Simulation summary

Q: What does r2SCAN give for Na4Cu(P3O9)2·4H2O (P-1)?
A: The elastic stiffness C44 is 18.7 GPa, the elastic stiffness C55 is 17.7 GPa, the elastic stiffness C66 is 20.2 GPa, the elastic stiffness C14 is -6.0 GPa, the elastic stiffness C15 is 6.0 GPa and the elastic stiffness C16 is -6.6 GPa.

Q: What does r2SCAN give for ZrZnGe2 (zirconium zinc germanide) (P4/nmm)?
A: The elastic stiffness C11 is 216 GPa, the elastic stiffness C12 is 68.5 GPa, the elastic stiffness C13 is 74.4 GPa, the elastic stiffness C33 is 151 GPa, the elastic stiffness C44 is 75.4 GPa and the elastic stiffness C66 is 94.0 GPa.

Q: What does r2SCAN give for CsCl-type MnHg (Pm-3m)?
A: The elastic stiffness C11 is 79.6 GPa, the elastic stiffness C12 is 79.6 GPa and the elastic stiffness C44 is 51.4 GPa.

Task: estimate the r2SCAN result for the Ni-Cu compound NiCu3 (R-3m).
Answer: elastic stiffness C11 303 GPa, elastic stiffness C12 129 GPa, elastic stiffness C13 106 GPa, elastic stiffness C33 319 GPa, elastic stiffness C44 57.4 GPa and elastic stiffness C14 32.3 GPa

Q: What does r2SCAN give for In3VO7 (indium vanadium oxide) (Cmcm)?
A: The elastic stiffness C11 is 296 GPa, the elastic stiffness C12 is 89.8 GPa, the elastic stiffness C13 is 134 GPa, the elastic stiffness C22 is 202 GPa, the elastic stiffness C23 is 112 GPa and the elastic stiffness C33 is 445 GPa.

Task: estimate the r²SCAN+rVV10 result for C10H5F4MnO2 (P-1).
Answer: elastic stiffness C24 2.1 GPa, elastic stiffness C25 -0.1 GPa, elastic stiffness C26 0.0 GPa, elastic stiffness C34 1.6 GPa, elastic stiffness C35 -0.5 GPa and elastic stiffness C36 -0.7 GPa

Q: What does r²SCAN+rVV10 give for CuInSnSe4 (copper indium tin selenide) (Imma)?
A: The elastic stiffness C44 is 41.0 GPa, the elastic stiffness C55 is 37.7 GPa and the elastic stiffness C66 is 14.6 GPa.

Task: estimate the r²SCAN+rVV10 result for C8H18N2NiP2S2 (P21/c).
Answer: elastic stiffness C46 -1.2 GPa